DFT results

| compound | space group | case | method | remark | result |
|---|---|---|---|---|---|
| rutile tin dioxide | - | oxygen self-interstitial | HSE06 | - | E(+2/+1) - E_VBM 0.48 eV; E_CBM - E(+2/+1) 2.36 eV; E(+1/0) - E_VBM 0.53 eV; E_CBM - E(+1/0) 2.31 eV |
| (001) AgMg2InS4 surface | No. 121 | a half-occupied layer of Mg termination above 2 S | r2SCAN | - | out-of-plane displacement of outer magnesium atoms (positive away from the slab centre) -1.21 Å |
| RbMoO3(IO3) | Pna21 | N on O's site, site 4a at 0.06 0.52 0.97, in equilibrium with the phases into which the crystal would decompose | r²SCAN with HSE06 band edges | further charges may be stable | formation energy at the VBM for charge state +3 0.08 eV; formation energy at the VBM for charge state +2 2.17 eV; formation energy at the VBM for charge state +1 4.51 eV; formation energy at the VBM for charge state 0 5.92 eV; formation energy at the VBM for charge state -1 7.44 eV |
| Sr4Bi2O | No. 139 | bismuth vacancy | r²SCAN+rVV10 with HSE06 band edges | By its imaginary polar vibration the perfect crystal would distort at 0 K, and these numbers are for the undistorted form | E(+2/+1) - E_VBM 0.48 eV; E_CBM - E(+2/+1) 0.94 eV; E(+1/0) - E_VBM 1.42 eV; E_CBM - E(+1/0) 0.00 eV |